Computed values

## graphene-supported Fe_5 cluster, unreacted with the surface
rev-vdW-DF2 results
remark: the same calculation in r2SCAN+rVV10 missed its lab check
energy of the heaped or upright form less the flat-lying form: -1.31 eV

## SiOCH model surface of methylated a-SiO2 (2.8 Si-CH3/nm², 1.4 OH/nm²), reaction O-H* + SiH(NMe2)3 → O-SiH(NMe2)2* + HNMe2 (SiH(NMe2)3 = tris(dimethylamino)silane), 1.45 nm² cell
r2SCAN+rVV10 results
remark: not checked against measurements; one patch of a glass that a learned potential made; the slab may have a lower form
overall energy change of reaction from isolated reactants to isolated products: -1.03 eV

## clean (110) facet of Mo, reaction SiMe3(NMe2) → SiC4H12N* + CH3* (SiMe3(NMe2) = (dimethylamino)trimethylsilane), 1.12 nm² cell
rev-vdW-DF2//r2SCAN+rVV10 results
remark: r2SCAN+rVV10 missed its lab check on barriers
E_a from the adsorbed state: 0.50 eV
E_TS relative to the separated reactants: -0.60 eV

## non-crystalline In–Ga–Zn oxide with [In]:[Ga]:[Zn] = 2:2:1, O atom (bonded to 2 In and 2 Ga; 2.52 Å from the defect) at interstitial H (charge -1; as H on metal; nearest metals Ga at 1.8 Å, In at 1.9 Å, Ga at 2.8 Å, In at 3.1 Å and In at 3.3 Å)
r2SCAN meta-GGA results
remark: such values missed their lab check; a learned potential made the glass; usually not the lowest form at this charge; the sign means little, as η is near 1
¹⁷O C_Q: 1.37 MHz
asymmetry parameter of the nuclear quadrupole interaction: 0.96